First-principles data

inverse spinel magnesium indium oxide in No. 74, Cd on the In site (6-fold site), site fraction 1/8
functional: DFT (PBEsol)
substitution energy: 2.98 eV